Computed values

r²SCAN on r²SCAN+rVV10 geometries predicts that a surface Al atom (bonded to 3 O, and to C of the adsorbate; 0.3 Å below the adsorbate-free surface's top heavy atom) beside intact adsorbed CO on bare amorphous Al2O3 (coverage 0.90 per nm²) (remark: one small patch, and a learned potential made the glass) has a ground-state Bader charge of Al of 2.46 e and a net Bader charge of the core-ionized aluminum atom, core-hole charge included of 2.90 e.
scalar-relativistic Hartree-Fock gives a two-atom system of uncharged Os and Tl in free space (zero of energy at infinitely separated atoms, lowest electronic state obtained) (remark: not checked against measurements; lacks spin-orbit coupling, which matters here) an interaction energy at a separation of 1.2 Å of 150.3 eV, an interaction energy at a separation of 1.3 Å of 100.2 eV, an interaction energy at a separation of 1.4 Å of 67.59 eV, an interaction energy at a separation of 1.5 Å of 46.14 eV, an interaction energy at a separation of 1.6 Å of 31.33 eV and an interaction energy at a separation of 1.8 Å of 13.96 eV.
LAK on r²SCAN geometries gives an In atom (bonded to 5 O; 3.18 Å from the defect) at interstitial H (charge +1; as a hydroxyl; nearest metals Zn at 2.5 Å, Zn at 2.6 Å, Zn at 2.6 Å, In at 2.6 Å and In at 2.8 Å) in amorphous In-Zn oxide (In:Zn = 1:1) (remark: such values missed their lab check, which had only other elements; a learned potential made the glass) a C_Q (e²qQ/h) of ¹¹⁵In of -139 MHz.
HSE06 on r²SCAN geometries predicts that an In atom (bonded to 5 O; 3.28 Å from the defect) at an O vacancy (charge +2; the missing O was bonded to 5 Zn; nearest metals Zn at 2.0 Å, Zn at 2.1 Å, Zn at 2.1 Å, Zn at 2.5 Å and Zn at 2.5 Å) in a-In-Zn-O (cation ratio In:Zn = 1:2) (remark: such values missed their lab check, which had only other elements; a learned potential made the glass; includes a lasting rearrangement of the glass) has a C_Q (e²qQ/h) of ¹¹⁵In of -179 MHz.
PBEsol ΔSCF on r²SCAN+rVV10 geometries gives a surface Hf atom (bonded to 6 O, and to O of the adsorbate; 1.4 Å below the adsorbate-free surface's top heavy atom; one of 2 alike) beside the adsorbed product of the step CCTBA → CO* + C11H10Co2O5* (CCTBA dissociates at its Co-C bond) on bare monoclinic HfO2(-111) (coverage 0.76 per nm²) (remark: its lab check passed, but had no case like this; its calibration, in a metal, may not carry over; the product may have lower forms; less sure for a transition metal in a compound) a Hf 4f7/2 core-level binding energy (CLBE, from the surface's pre-adsorption vacuum level, aligned to one measured peak) of 21.37 eV.
LAK predicts that an oxygen vacancy in a stack of (001)-oriented monoclinic HfO2 between two Ti3AlC(001) electrodes (within the monoclinic HfO2 layer, d = 4.1 Å from the electrode's outermost plane, interface 1, 4 Hf neighbours, 7.5×10¹³ cm^-2) (remark: one site in one model; only its sign was checked against measurements) has a ΔSBH for electrons (positive = increase in effective work function) of 0.01 eV.
HSE gives B on Ge's site next to Bi on Ge's site in diamond-cubic Ge (space group Fd-3m) (at the measured lattice, charge 0, C3v symmetry) a ⟨d(B–Ge)⟩ (defect B, 3 neighbors, 64-site cell, 1 k-point) of 2.131 angstrom.
TASK predicts that an In vacancy near the interface of Al2O3 on In0.5Ga0.5As(110) (2.6 Å into the In0.5Ga0.5As from interface 2, the lower (110) face of In0.5Ga0.5As against Al2O3, at a site bonded to 4 As) (remark: one site in one model; includes a wider rearrangement of the stack; the defect moves or rebonds away from this site; not converged with the cell's size; a charge may be bound only by the small cell; an unsure charge correction; the same calculation in HSE06 missed its lab check) has a defect transition level (-1/-3) above EV of In0.5Ga0.5As of 0.82 eV.